Simulation summary

compound	symmetry	system	theory	remark	result
LaCuSn	#216	-	DFT (LDA)	-	average volume per atom 24 Å³/atom
Zn3Ga2	#164	-	DFT-PBEsol	-	density of states within about 0.2 eV of the Fermi energy 0.318 states/eV per atom
MgCdZnTeSe2	#5	-	DFT-PBEsol	doubtful	average high-frequency dielectric constant 7.001; long-wavelength refractive index n∞ averaged over polarisation directions 2.646
ZnTiF6	#225	-	DFT-HSE06	-	theoretical electronic band gap 6.9 eV
ordered In0.6Ga0.4As0.8Sb0.2	#160	+2% biaxial strain in the (0001) plane	DFT-r2SCAN	-	a 4.345 Å; lattice parameter c 51.92 Å; mass per unit volume 5.312 g/cm^3; ⟨dNN⟩ 2.575 Å; shortest As nearest-neighbour distance 2.455 Å; distance from As to its farthest first-shell neighbor 2.656 Å
AlB2N3	I-4m2	+2.25% biaxial strain in the (110) plane	PBEsol+D3(BJ)	-	theoretical electronic band gap 2.7 eV
Sr2ZnPAs	P21/m	-	MACE-MPA-0 (machine-learned potential)	-	bulk modulus K 35 GPa
Cd4SnS5	#139	-	DFT (LDA)	-	average volume per atom 20 Å³/atom